First-principles data

gas-phase reaction NbCl4(SMe) → NbCl4 + SMe by r2SCAN-D4//PBE0-D3(BJ) (remark: not checked against measurements) → bond dissociation enthalpy (BDE) at 298 K 214.6 kJ mol⁻¹